DFT results

substrate-free Hf0.5Zr0.5O2 film 6 cation layers thick, cut parallel to the (001) plane of the monoclinic P21/c crystal, Hf and Zr in alternate planes, 2×1 cell, bare, doped with 2 N for O and 1 O vacancy per 53 Å² cell, dopants in the middle layers by r²SCAN on r²SCAN+rVV10 geometries (remark: not checked against measurements; the doped film is only metastable) -> dissolution energy of N from NH3 with formation of H2O 3.222 eV per N
unsupported 6-cation-layer ZrO2 (101) slab cleaved from the tetragonal P42/nmc phase, indexed on a 3.6 × 3.6 × 5.2 Å cell, with 2 H2O taken up on each face, doped with 2 N for O and 1 O vacancy per 45 Å² cell, dopants in the middle layers by PBEsol on r²SCAN+rVV10 geometries (remark: not checked against measurements) -> dissolution energy of N from NH3 with formation of H2O 2.666 eV per N